DFT results

crystal  symmetry  system  measured  functional  remark  result
cubic potassium trifluorocobaltate(II)  -  -  -  PBE+D3  in its own antiferromagnetic order  magnetic moment per atom 0.0 μB per atom
muriate of potash (KCl)  -  -  zone-centre LO phonon = 205 cm⁻¹  HSE06  -  NAC-corrected ω_max at Γ 203 1/cm; zone-center LO phonon frequency 203 1/cm
xenotime erbium(III) phosphate  -  -  -  HSE06  -  NAC-corrected ω_max at Γ 1208 1/cm
manganese thiophosphate (MnPS3)  C2/m  using the r2SCAN-rVV10 relaxed structure  band gap = 3.0 eV (monoclinic)  HSE06  -  calculated lowest direct bandgap 3.00 eV